Q: What does HSE06 give for tetragonal Pb3GeSe4 (P4/mmm) (remark: without LO-TO splitting)?
A: The top zone-centre optical mode is 163 cm-1.

Task: estimate the r²SCAN result for orthorhombic Sr2MnO3 (Immm) (remark: without LO-TO splitting).
Answer: top zone-centre optical mode 535 cm-1